Computed values

| formula | symmetry | method | result |
|---|---|---|---|
| ZrCu2P2 (zirconium copper phosphide) | P-3m1 | r²SCAN | rms Fermi velocity 6.35 10⁵ m/s |
| Ta-Ni-Ga compound Ta4NiGa | P4/mcc | r²SCAN | rms Fermi velocity 2.85 10⁵ m/s |
| CsPt6P2 (cesium platinum phosphide) | I4/mmm | r²SCAN | rms Fermi velocity 5.31 10⁵ m/s; middle plasma frequency divided by the lowest 7.0 |
| epsilon carbide (Fe3C) | - | r²SCAN | rms Fermi velocity 3.14 10⁵ m/s; difference in squared plasma frequency (majority spin minus minority spin) 8.4 eV² |
| La-Zn-Pb compound La2Zn5Pb | Cmcm | r²SCAN | rms Fermi velocity 3.61 10⁵ m/s; middle plasma frequency divided by the lowest 1.3 |
| K3Pd6B2 (potassium palladium boride) | R-3m | r²SCAN | rms Fermi velocity 5.67 10⁵ m/s; middle plasma frequency divided by the lowest 1.5 |
| Ba-Ti-Bi compound BaTi3Bi4 | Fmmm | r²SCAN | rms Fermi velocity 3.94 10⁵ m/s; middle plasma frequency divided by the lowest 5.8 |
| LiPd2Sb (lithium palladium antimonide) | Fm-3m | r²SCAN | rms Fermi velocity 8.80 10⁵ m/s |
| Cs2Lu3Zn5Ge5 (cesium lutetium zinc germanide) | P3m1 | r²SCAN | rms Fermi velocity 5.04 10⁵ m/s; middle plasma frequency divided by the lowest 2.8 |
| Ti5Ru6Sb3 (titanium ruthenium antimonide) | R3m | r²SCAN | rms Fermi velocity 0.94 10⁵ m/s |
| ScNb4C5 (scandium niobium carbide) | I4/m | r²SCAN | rms Fermi velocity 6.33 10⁵ m/s |
| Mn3RhN antiperovskite | - | r²SCAN | rms Fermi velocity 3.48 10⁵ m/s |
| Sr2IrN3 (strontium iridium nitride) | Immm | r²SCAN | rms Fermi velocity 2.95 10⁵ m/s; ratio of the largest to the intermediate plasma frequency (r2SCAN) 2.8 |
| Mn-Fe-Pd compound MnFe2Pd | Fm-3m | r²SCAN | rms Fermi velocity 4.55 10⁵ m/s; difference in squared plasma frequency (majority spin minus minority spin) 18.5 eV² |
| FeIr4Zn3 | Im-3m | r²SCAN | rms Fermi velocity 5.93 10⁵ m/s |
| Ba-Ni compound Ba2Ni3 | P-3m1 | r²SCAN | rms Fermi velocity 3.21 10⁵ m/s; middle plasma frequency divided by the lowest 1.5 |
| TaNbB4 | Immm | r²SCAN | rms Fermi velocity 8.65 10⁵ m/s |